Calculated properties

With r²SCAN with a full core hole, we obtain for an O atom (neighbours Zn at 2.07 Å (which has 4 O), Zn at 2.07 Å (4 O), In at 2.09 Å (4 O), In at 2.21 Å (5 O); 2.73 Å from the defect) at an O vacancy (charge +2; the missing O was bonded to 2 In, 1 Ga and 1 Zn; nearest metals Zn at 1.9 Å, Ga at 2.0 Å, In at 2.3 Å, In at 3.1 Å and In at 3.6 Å) in low-density amorphous InGaZnO4 (5.24 g/cm³) (remark: such values missed their lab check; a learned potential made the glass; includes a lasting rearrangement of the glass) an oxygen K-edge absorption threshold shift ΔE relative to the same atom in the absence of the defect of 0.59 eV and an E_centroid(with defect) − E_centroid(without defect) for the same atom's O K-edge absorption of -0.01 eV.